Within r2SCAN+rVV10, orthorhombic CaFeO₂Br in Cmcm, No. 63 is found to have a density of 4.33 g/cm³, an energy above competing phases of 33 meV/atom and a cohesive energy of 5.07 eV/atom. Within r2SCAN meta-GGA, cubic RuCuAl₂ in Fm-3m, No. 225 is found to have a net moment of 0.00 μB per atom.